Ca<sub>2</sub>Zn<sub>3</sub>(100) slab in Immm, #71, 4.4 Å film by BEEF-vdW → work function 3.07 eV